A15 Cr (111), top layer 3 Cr, then Cr and, on the other side, top layer Cr, then 3 Cr by r²SCAN → average surface energy of the two slab faces 3.93 J/m2, mean tensile surface stress τ (in-plane average) 3.3 N/m; vs experiment: Cr (bcc, Im-3m): mean surface energy = 2.2 J/m²
Bi₄Sc₅Te (110) (space group I4/m, #87), top layer ScBi, then ScBi, ScBi and ScBi and, on the other side, top layer ScTe, then ScBi by r²SCAN+rVV10 → average surface energy of the two slab faces 0.91 J/m2, mean tensile surface stress τ (in-plane average) 0.8 N/m
Ba₂Cu₃O₇Tm (001) (space group Pmmm, #47), top layer Cu, then 2 O and, on the other side, top layer Ba, then O by r²SCAN → average surface energy of the two slab faces 0.74 J/m2, mean tensile surface stress τ (in-plane average) 1.6 N/m
Ca₆HfO₈ (100) (space group Fm-3m, #225), top layer Ca₂HfO₄, then O and, on the other side, top layer O, then Ca₄O₂ by r²SCAN → average surface energy of the two slab faces 0.84 J/m2, offset of occupied surface levels above the VB edge 0.38 eV, onset of empty surface states below the bulk CB edge 0.71 eV, mean tensile surface stress τ (in-plane average) 1.4 N/m
Ga₁₂PdY₄ (100) (space group Im-3m, #229), top layer PdGa₈, then Ga and, on the other side, top layer Ga, then Y₄Ga₂ by r²SCAN → average surface energy of the two slab faces 1.18 J/m2, mean tensile surface stress τ (in-plane average) 0.9 N/m
CDyFe₂Si (001) (space group Cmcm, #63), top layer DySi, then Fe and, on the other side, top layer Fe, then C by r²SCAN → average surface energy of the two slab faces 2.44 J/m2, mean tensile surface stress τ (in-plane average) 1.1 N/m
Fe2MoAl (space group Fm-3m), (111) surface, ending in Al over Fe and, on the other side, ending in Fe over Mo by r²SCAN → average surface energy of the two slab faces 2.65 J/m2, mean tensile surface stress τ (in-plane average) 1.2 N/m
Nb₂O₉Sr₃Zn (11-21) (space group P-3m1, #164), top layer O (out of NbO₂), then SrO, NbO (out of NbO₂) and SrO and, on the other side, top layer O (out of NbO₂), then NbO (out of NbO₂) and SrO by r²SCAN → average surface energy of the two slab faces 1.01 J/m2, mean tensile surface stress τ (in-plane average) 1.1 N/m